First-principles data

Crystal; Symmetry; Functional; Result
Ba2YCr2F11; P32; r²SCAN+U; c-axis electron effective mass 9.1 mₑ
C26H34Br4Ru2; P-1; r²SCAN+rVV10; "effective mass m_n* for electrons 2° away from [110] 1.8 mₑ; effective mass m_n* for electrons 9° away from [1−1−1] 12 mₑ; effective mass m_n* for electrons 13° away from [101] 20 mₑ"
Sr2TiO(PO4)2; Cc; DFT (r2SCAN); "conduction-band effective mass along the [101] axis 1.4 mₑ; effective mass m_n* for electrons 5° away from [10−1] 8.5 mₑ"
NdTbBr5; P21/m; r²SCAN+rVV10; "electron effective mass along the b axis 0.86 mₑ; electron effective mass along a direction 3° from [100] 2.4 mₑ; m_e* (3° from c*) 8.2 mₑ"
Ca3Y3N5; P-1; DFT (r2SCAN); "electron effective mass along a direction 3° from [100] 0.32 mₑ; effective mass m_n* for electrons 28° away from [1−1−1] 0.36 mₑ; effective mass m_n* for electrons 10° away from [01−1] 0.43 mₑ"
Rb3VO3S; R3c; r²SCAN+rVV10; "m_n* parallel to the (001) plane 6.7 mₑ; c-axis electron effective mass 9.6 mₑ"
MnGe2Cl6; C2/m; r²SCAN+U+rVV10; "electron effective mass along the b axis 0.34 mₑ; m_e* (21° from c*) 1.2 mₑ; effective mass m_n* for electrons 9° away from [101] 1.4 mₑ"
RhBr3 (rhodium bromide); C2/m; r²SCAN+rVV10; "effective mass m_n* for electrons 10° away from [101] 0.78 mₑ; electron effective mass along the b axis 1.9 mₑ; effective mass m_n* for electrons 10° away from [10−1] 3.1 mₑ"
C10H10ClFN2OS; P-1; r²SCAN+rVV10; "electron effective mass along the b axis 3.6 mₑ; electron effective mass along a direction 2° from [100] 18 mₑ"
Ba3SrTa2O9; P-3m1; DFT (r2SCAN); "m_n* parallel to the (001) plane 0.86 mₑ; c-axis electron effective mass 1.0 mₑ"
C14H10Cl2Cu2N4; P21/c; r²SCAN+rVV10; "m_e* (6° from c*) 0.94 mₑ; electron effective mass along a direction 6° from [100] 3.1 mₑ; electron effective mass along the b axis 11 mₑ"
SrHgI2; R-3m; r²SCAN+rVV10; m_n* parallel to the (001) plane 0.59 mₑ
Li2Pb3Br8; C2/m; r²SCAN+rVV10; "electron effective mass along the b axis 0.38 mₑ; conduction-band effective mass at 2° from the c axis 0.49 mₑ; conduction-band effective mass 2° off the bc-plane normal 3.0 mₑ"
KBePaS4; P21/m; DFT (r2SCAN); "m_e* along a 4.5 mₑ; electron effective mass along the b axis 11 mₑ"
Sr6Br5Cl7; Amm2; r²SCAN+rVV10; "m_e* along a 0.40 mₑ; c-axis electron effective mass 0.44 mₑ; electron effective mass along the b axis 0.47 mₑ"
K2Mg3F8; C2/m; DFT (r2SCAN); "electron effective mass along the b axis 0.58 mₑ; c-axis electron effective mass 0.60 mₑ; conduction-band effective mass along the bc-plane normal 0.63 mₑ"
NaTlAc2Te4; P2/m; r²SCAN+rVV10; "m_e* along a 0.47 mₑ; electron effective mass along the b axis 0.47 mₑ; effective mass of electrons along the ab-plane normal 0.70 mₑ"
Nd2USe5; Pnma; r²SCAN+rVV10; "electron effective mass along the b axis 0.96 mₑ; m_e* along a 1.5 mₑ; c-axis electron effective mass 2.1 mₑ"
KAu3Te2; P-3m1; r²SCAN+rVV10; "m_n* parallel to the (001) plane 0.49 mₑ; c-axis electron effective mass 0.89 mₑ"
C6H9N3S; P-1; r²SCAN+rVV10; "effective mass m_n* for electrons 3° away from [1−10] 1.7 mₑ; effective mass m_n* for electrons 8° away from [110] 4.3 mₑ; m_e* (2° from c*) 31 mₑ"
Li2PuSnBr8; P-1; r²SCAN+rVV10; effective mass m_n* for electrons 2° away from [1−10] 10 mₑ
AgScSeS; Cm; DFT (r2SCAN); "effective mass m_n* for electrons 16° away from [10−1] 0.43 mₑ; electron effective mass along the b axis 0.44 mₑ; effective mass m_n* for electrons 15° away from [101] 1.8 mₑ"
C12H12N2O5SZn; P-1; r²SCAN+rVV10; "conduction-band effective mass at 9° from the c axis 4.9 mₑ; conduction-band effective mass 14° off the bc-plane normal 10 mₑ"
CuScSnSeS2; Cmcm; DFT (r2SCAN); "m_e* along a 0.42 mₑ; electron effective mass along the b axis 0.61 mₑ; c-axis electron effective mass 0.73 mₑ"